Calculated properties

We ran r2SCAN+rVV10 on a surface Mg atom (bonded to 5 O; 2.2 Å below the adsorbate-free surface's top heavy atom) beside reacted SiMe3Cl (split into C3H9Si (on O) and Cl (on Mg)) on clean MgO(100) slab (adsorbed at a surface density of 0.71 × 10¹⁴ per cm²) (remark: other products may be lower) and found that its Mg-O bond length (min) is 2.01 Å and its longest Mg–O bond length is 2.07 Å.